First-principles data

## gaseous ReCl2
ωB97M(2)//PBE0-D3(BJ) results
energy of the quartet relative to the sextet: 63.0 kJ/mol

## gaseous Mn(hfac)2, hfac: hexafluoroacetylacetonato
PBE0-D3(BJ) results
energy of the quartet relative to the sextet: 77.1 kJ/mol

## gaseous Mn(thd)2, thd: 2,2,6,6-tetramethyl-3,5-heptanedionato
PBE0-D3(BJ) results
energy of the quartet relative to the sextet: 85.7 kJ/mol

## gaseous WF
ωB97M(2)//PBE0-D3(BJ) results
energy of the quartet relative to the sextet: 39.9 kJ/mol

## gaseous Fe(dmap)3, dmap: 1-dimethylamino-2-propoxo
PBE0-D3(BJ) results
energy of the quartet relative to the sextet: 61.6 kJ/mol